Simulation summary

| Crystal | Space group | Case | Theory | Remark | Result |
|---|---|---|---|---|---|
| TaNbAsP | Imm2 | (010) surface plane, 5.1 Å thick film | r2SCAN | - | surface energy 2.70 J/m² |
| ZrTiSi2 | Pmc21 | - | PBE | - | lattice parameter a 3.729 Å; unit-cell parameter b 5.179 Å; c-axis lattice parameter 6.810 Å; crystal density 4.930 g/cm³; mean distance to the closest neighbouring atom 2.550 Å; shortest interatomic distance d_min 2.440 Å |
| GeSi3O8 | P-4 | neutral Si vacancy (site 1 of 2), 24-atom cell | HSE06@PBE | - | computed width of the largest electronic gap close to EF 2.670 eV; computed gap between the highest occupied and lowest unoccupied levels 2.327 eV; net spin magnetisation per cell 4 μ_B; maximum spin magnetic moment on a single atom 0.566 μ_B |
| GaAl2As2Sb | Cm | - | PBE | - | aggregate compressional wave velocity VP 4.993 km/s; shear sound speed (polycrystalline) 2.885 km/s; θD from elastic constants 323.0 K |
| RuFe2Ni | P4/mmm | - | PBEsol | doubtful: the cell is unstable against strain in DFT | second-order elastic constant C11 237.7 GPa; second-order elastic constant C12 256.9 GPa; second-order elastic constant C13 161.9 GPa; second-order elastic constant C33 331.6 GPa; second-order elastic constant C44 130.4 GPa |
| ordered Cd0.5Hg0.5Te | P3m1 | (11-20) surface plane, 9.2 Å thick film | HSE06 | - | electron affinity 3.88 eV |
| ordered W0.5Mo0.5Si2 | C2/m | (100) surface plane, 15.6 Å thick film | PBEsol | - | surface energy 2.71 J/m² |
| Zr4CN3 | C2/m | neutral point defect N_i, 32-atom cell, μi = μi(pure element) | PET-OMat-S (machine-learned potential) | - | E_f 2.11 eV |
| MgZn2Te3 | Pmm2 | neutral point defect V_Mg, cell size N_atoms = 24 | PBE | doubtful: the moment doesn't fit the electron count, so bands are partly filled on this k-mesh | net spin magnetisation per cell 0.619 μ_B; maximum spin magnetic moment on a single atom 0.080 μ_B |
| In2PSb | R3m | (11-20) surface, 4.4 Å film | PBEsol | - | surface energy 0.40 J/m² |
| ordered GaTe0.5Se0.5 | Cm | isolated sheet, 2-layer slab | PBE+D3(BJ) | - | mean distance to the closest neighbouring atom 2.508 Å; thickness d from the bottommost to the topmost atom 12.63 Å; average interlayer spacing 7.275 Å |
| CdSe | Fm-3m | (001) surface, 14.3 Å film | PBE | - | mean distance to the closest neighbouring atom 2.819 Å; distance between the top and bottom atomic planes of the slab 11.65 Å; shortest interatomic distance d_min 2.771 Å |
| CdZnTe2 | P3m1 | Tl substituting for Cd, 1 in 9 | PET-OMat-S (machine-learned potential) | - | substitution energy E_sub 1.08 eV |
| perovskite KMgF3 | - | neutral point defect V_F, 40-atom cell, μi = μi(pure element) | r2SCAN | - | E_f 7.24 eV |
| In2GaAlO6 | P-6m2 | neutral point defect Al_In, 30-atom cell, μi = μi(pure element) | PBEsol | doubtful | E_f -3.07 eV |
| SnO | Pmn21 | isolated sheet, 4-layer slab | PET-OMat-S+D3(BJ) (machine-learned potential) | - | cleavage energy Ecl 0.43 J/m² |